First-principles data

LaInS2 in R-3m was studied in r²SCAN, where its computed band gap equals 1.8 eV.

CsTlCu2Br3Cl in P1 was studied in PET-MAD-S 1.6 (machine-learned potential), where its volume equals 34 Å³ per atom.

BeTe in F-43m (+1.2% biaxial strain in the (110) plane) was studied in r²SCAN, where its volume equals 23 Å³ per atom.

Within mBEEF, KRbTiF4Cl2 in Cm is found to have an energy of mixing from Rb2TiF4Cl2 and K2TiF4Cl2 in the C2/m structure of 3.367 meV/atom.

V2Ga3 in C2/m was studied in HSE12, where its density of states within about 0.2 eV of the Fermi level equals 0.213 states/eV per atom.

Within HSE, BaPdInAl in R3m is found to have an elastic constant C13 of 25.52 GPa, an elastic constant C33 of 68.81 GPa, an elastic constant C44 of 13.56 GPa, a Poisson's ratio (Hill average) of 0.311, a longitudinal speed of sound in a polycrystal of 3.587 km/s and a transverse speed of sound in a polycrystal of 1.877 km/s.

Within RS-DDH, ordered Sr0.25Ca0.75O in Pm-3m (+3% (001) biaxial strain, out-of-plane dimension fixed) is found to have a computed band gap of 5.9 eV.

Within HSE12, ordered W0.5Mo0.5Al in Cmmm is found to have a density of states within about 0.2 eV of the Fermi level of 0.410 states/eV per atom and a mean Fermi velocity of 8.948 10⁵ m/s.

Within r²SCAN, Sn5GeSi4C2 in Cm is found to have a density of 5.091 g/cm³, a mean distance to the nearest neighbour of 2.178 Å, a lattice constant a of 6.871 Å, a lattice constant b of 11.77 Å, a lattice constant c of 6.869 Å and a β of the conventional cell of 109.5 °.

Within GGA-PBEsol, CsRbH2S2 in Pm (+1.5% (100) biaxial strain, out-of-plane dimension fixed) is found to have a lowest optical phonon at the zone centre (negative if imaginary) of 24.01 cm⁻¹.

Within GGA-PBEsol, CsCdBi in P4/nmm is found to have a computed band gap of 0.0 eV.

Within SOGGA11-X, Li2PbGeTe4 in I-42m is found to have a computed band gap of 2.7 eV.

Within r2SCAN+rVV10, GeBi2Se4 in R-3m (under 1.5 GPa pressure) is found to have a computed smallest direct gap of 0.506 eV.

CsRb2Na3P2 in R-3m was studied in MACE-MPA-0 (machine-learned potential), where its shear modulus (Hill average) equals 5.88 GPa, its Young's modulus (Hill average) equals 15.05 GPa, its elastic constant C11 equals 16.92 GPa, its elastic constant C12 equals 6.01 GPa, its elastic constant C13 equals 7.27 GPa and its elastic constant C33 equals 32.87 GPa.

GaAlBP3 in P3m1 (+1.5% (0001) biaxial strain) was studied in HSE, where its computed smallest direct gap equals 1.786 eV.

Within GGA-PBEsol, CsKAgSb in P21/m is found to have a volume of 36 Å³ per atom.